DFT results

Ga2InBaGe(1 0 0) surface (C2, No. 5), 7.2-Å-thick slab / PBEsol / mean nearest-neighbour (NN) spacing 2.789 Å / slab thickness d between the centres of the outermost atoms 5.293 Å / shortest interatomic distance 2.548 Å
GeSi8C (Cm, No. 8), neutral C monovacancy (VC), supercell size: 60 atoms, reference: pure elements / PET-OMAD-S (machine-learned potential) / E_form 0.6 eV
Ti3VO8 (Immm) / PBEsol+DMFT / largest local d moment surviving at long times in the paramagnet 0.973 μB / largest unscreened (instantaneous) d-shell local moment 1.542 μB
InFrO2 (I-42d, No. 122) / DD-RSH-CAM / calculated widest DOS gap near the Fermi level EF 4.502 eV / calculated highest occupied to lowest unoccupied eigenvalue gap 4.502 eV